Simulation summary

Q: What does r2SCAN + dilute-defect thermodynamics give for tetragonal copper dialuminide [I4/mcm, no. 140] (0.2 atomic percent excess copper) (remark: this method missed its lab check on diffusion in compounds; a lower path may exist)?
A: The Arrhenius activation energy of D_⊥c for the Cu antisite-vacancy pair at 300 °C, including defect formation and migration is 1.59 eV and the total effective activation energy for diffusion perpendicular to the c axis by vacancy pairs (divacancies) at 300 °C, formation plus migration is 3.00 eV.